{"formula": "CdHfN2", "sg": "R-3m", "xc": "SevenNet-l3i5 (machine-learned potential)", "elastic tensor component C44 [GPa]": 14.32, "νH": 0.385}
{"formula": "CdHgTe2", "sg": "R3m, no. 160", "xc": "Stillinger-Weber (force field)", "V/N [Å^3/atom]": 34}
{"formula": "Rb2HgSe", "sg": "Fm-3m, no. 225", "case": "cell parameters taken from Cs2HgSe", "xc": "evGW0+BSE", "binding energy of the lowest Q = 0 exciton [eV]": 0.401, "energy of the lowest optically active exciton [eV]": 2.563}
{"formula": "HgCdSeTe", "sg": "I212121, no. 24", "xc": "DFT (LDA)", "V/N [Å^3/atom]": 30}
{"formula": "W2TaMo3", "sg": "P2/m, no. 10", "xc": "DFT (LDA)", "average DOS within approximately ±0.2 eV of the Fermi level [states/eV per atom]": 0.437}
{"formula": "Sr2SH2", "sg": "P-3m1", "xc": "DFT-PBEsol", "remark": "without LO-TO splitting", "highest-frequency Γ mode without LO–TO splitting [cm^-1]": 869}
{"formula": "NiPd3In2", "sg": "P-3m1, no. 164", "xc": "DFT-PBEsol", "average DOS within approximately ±0.2 eV of the Fermi level [states/eV per atom]": 0.432, "elastic tensor component C11 [GPa]": 225.1, "elastic tensor component C12 [GPa]": 147.4, "elastic tensor component C13 [GPa]": 90.43, "elastic tensor component C33 [GPa]": 280.5, "elastic tensor component C44 [GPa]": 24.16}
{"formula": "Zr2SnN", "sg": "R3m, no. 160", "xc": "DFT-PBEsol", "V/N [Å^3/atom]": 17}